At the PBEsol on HSE06 geometries level, the Ba(Hf)–Nb(Hf) complex in monoclinic HfO₂ (No. 14) (charge -2, spin 1/2, about C1 symmetry, nucleus: Ba with 7 O at 2.37 to 2.59 Å, part of the defect, 3.34 Å from the atom with the most spin) (remark: the isotropic part lacks core polarization) shows an isotropic ¹³⁷Ba hyperfine coupling a of -2.61 MHz and an anisotropic ¹³⁷Ba hyperfine parameter b (A∥ = a + 2b) of 0.57 MHz.